Calculated properties

Crystal, Space group, Method, Result
MgNbZnIn intermetallic, Pmmm, r2SCAN meta-GGA, magnitude of e²qQ/h at the Nb site 17.6 MHz; highest ν_NQR(Nb) 2.75 MHz; principal component of the electric field gradient at the zinc site 6.20 ×10²¹ V/m²; Zn quadrupolar asymmetry parameter η_Q 0.60; magnitude of e²qQ/h at the Zn site 18.3 MHz; highest ν_NQR(Zn) 5.17 MHz
Zr2NbAl intermetallic, P4/mmm, r2SCAN meta-GGA, magnitude of e²qQ/h at the Nb site 33.2 MHz; highest ν_NQR(Nb) 5.53 MHz; principal component of the electric field gradient at the aluminum site -1.41 ×10²¹ V/m²; Al quadrupolar asymmetry parameter η_Q 0.00; magnitude of e²qQ/h at the Al site 4.99 MHz; highest ν_NQR(Al) 1.50 MHz